Computed values

crystal  space group  system  method  result
LiCo2IO6  #146  (10-10) biaxial strain, ε = -0.75%  DFT (PBEsol)  ΔE vs. the undeformed cell 0.926 meV atom⁻¹; mean in-plane normal stress in the tension-positive convention -1.755 GPa
SnPb2TeO4Br2  #38  (100) biaxial strain, ε = +1.2%  HSE06 hybrid DFT  volume 20.9 Å3/atom